Computed values

r²SCAN predicts that Ir2TaV (P4/mmm) has an absolute local spin moment on V including SOC of 1.41 μ_B.
r2SCAN shifted to the HSE06 gap gives Au3ClLa4O4 (Amm2) an index of refraction along a at a wavelength of 589 nm of 5.91, a refractive index for 589 nm light polarised parallel to the b-axis of 4.07 and a refractive index along the c axis at 589 nm of 3.63.
r²SCAN gives Ti2MoB2 (P4/mbm) an unscreened free-electron (Drude) plasma energy of 5.09 eV, a minimum principal-axis bare plasma energy ħω_p,min of 4.18 eV, an energy of the lowest plasmon mode of 21.89 eV, a solar absorptance at zero transmittance of 43 %, a daylight transmission at 10 nm thickness of 23 % and a spectral width of the hyperbolic regime of 0.00 eV.
r²SCAN gives CaCo6Ga6 (Immm) a N(EF) of 0.42 per eV per atom.